Relaxed structures from a DFT study of Sn substituting for Ni at the (110) twin boundary in MnP-type NiSi

They can include metastable forms and reference structures, such as a clean host or a free molecule. Learned potentials proposed many of the starting structures, and made any amorphous part.

A slab (Ni71Si72Sn), relaxed in r2SCAN with the first 24 atoms held:
144
Lattice="5.5689 6.1081 0 -5.5689 6.1081 0 0 0 37.12" pbc="T T F"
Si -1.821 2.359 17.306
Si -1.821 8.467 17.306
Ni 0.339 1.717 17.931
Ni -2.386 4.613 17.909
Ni 3.183 4.613 17.909
Ni 0.339 7.825 17.931
Si 1.032 3.9 18.268
Si 1.032 10.008 18.268
Si -3.737 6.305 18.835
Si 1.832 6.305 18.835
Ni -0.304 5.476 19.248
Ni -3.089 8.527 19.225
Ni 2.48 8.527 19.225
Ni -0.304 11.584 19.248
Si -0.96 3.261 19.644
Si -0.96 9.369 19.644
Si -1.754 6.962 20.218
Si 3.815 6.962 20.218
Ni -2.452 4.786 20.535
Ni 3.117 4.786 20.535
Ni 0.395 1.574 20.56
Ni 0.395 7.682 20.56
Si -4.607 5.432 21.175
Si 0.962 5.431 21.175
Si -1.675 5.706 6.489
Si 3.894 5.707 6.489
Ni 0.271 0.657 6.886
Ni -2.463 3.618 6.94
Ni 3.106 3.619 6.94
Ni 0.271 6.765 6.886
Si 0.975 2.775 7.087
Si 0.976 8.883 7.087
Si -3.851 5.21 7.541
Si 1.718 5.21 7.541
Ni -3.094 7.347 8.018
Ni 2.475 7.347 8.018
Ni -0.343 4.44 8.069
Ni -0.343 10.548 8.069
Si -0.963 6.732 8.689
Si 4.606 6.732 8.689
Si -1.856 2.961 8.976
Si -1.856 9.069 8.976
Ni 0.364 2.292 9.461
Ni -2.449 5.236 9.474
Ni 3.12 5.236 9.474
Ni 0.364 8.401 9.461
Si 0.938 4.528 9.972
Si 0.938 10.636 9.972
Si -3.677 6.986 10.334
Si 1.892 6.985 10.334
Ni 2.453 3.123 10.916
Ni -0.329 6.234 10.87
Ni 5.24 6.234 10.87
Ni 2.453 9.231 10.916
Si -0.923 2.388 11.377
Si -0.923 8.496 11.377
Si -1.855 4.838 11.762
Si 3.714 4.838 11.762
Ni 0.35 4.098 12.25
Ni 0.351 10.206 12.249
Ni -2.435 7.089 12.314
Ni 3.134 7.089 12.315
Si -4.625 6.364 12.769
Si 0.944 6.365 12.769
Si 1.859 2.692 13.175
Si 1.86 8.8 13.175
Ni -0.327 1.97 13.663
Ni -3.113 4.954 13.697
Ni 2.456 4.953 13.697
Ni -0.326 8.078 13.664
Si -0.921 10.337 14.149
Si -0.921 4.228 14.15
Si -1.834 6.654 14.595
Si 3.735 6.654 14.595
Ni -5.214 5.934 15.037
Ni 0.355 5.933 15.036
Ni -2.429 2.808 15.074
Ni -2.429 8.916 15.074
Si 0.943 2.054 15.607
Si 0.943 8.162 15.607
Si -3.676 4.53 15.965
Si 1.893 4.53 15.965
Ni -0.318 3.789 16.379
Ni -0.318 9.897 16.378
Ni -3.12 6.757 16.512
Ni 2.449 6.757 16.512
Si -0.885 6.075 16.999
Si 4.684 6.075 17
Si 1.895 3.039 21.468
Si 1.896 9.144 21.473
Ni -0.344 3.728 21.96
Ni -0.341 9.832 21.957
Ni -3.107 6.864 22.1
Ni 2.461 6.864 22.112
Si -0.897 1.5 22.506
Si -0.893 7.601 22.507
Si -1.846 5.13 22.866
Si 3.728 5.129 22.863
Ni -2.436 2.905 23.444
Ni -5.22 5.885 23.401
Ni 0.356 5.882 23.411
Ni -2.431 9.015 23.433
Si 0.956 3.626 23.864
Si 0.955 9.74 23.866
Si -3.734 7.321 24.314
Si 1.858 7.311 24.343
Ni -0.342 1.935 24.761
Ni -3.113 5.058 24.805
Ni 2.467 5.058 24.805
Ni -0.323 8.039 24.755
Si -0.925 5.791 25.316
Si 4.656 5.794 25.319
Si -1.863 3.341 25.711
Si -1.824 9.458 25.692
Ni 0.346 4.08 26.122
Ni 0.364 10.19 26.133
Ni -2.443 7.194 26.171
Ni 3.147 7.194 26.239
Si 0.895 1.828 26.724
Si 0.92 7.925 26.722
Si -3.699 5.488 27.11
Si 1.869 5.477 27.08
Ni 2.424 3.251 27.562
Ni -0.298 6.187 27.618
Ni 5.274 6.195 27.62
Ni 2.435 9.334 27.646
Si -0.928 3.938 28.043
Si -0.893 10.081 28.093
Si -1.887 7.649 28.332
Si 3.79 7.62 28.524
Ni 3.196 5.417 28.933
Ni 0.345 2.298 29.018
Ni -2.409 5.397 28.998
Ni 0.211 8.322 28.995
Si 1.157 6.192 29.488
Si -4.562 6.173 29.551
Si 1.551 9.967 29.842
Si 1.884 3.77 29.885
Ni -0.245 4.622 30.111
Ni 2.34 7.921 30.141
Ni -3.061 7.7 30.183
Si -1.073 6.68 30.532
Si -1.52 2.994 30.654
Sn -1.173 9.601 31.099
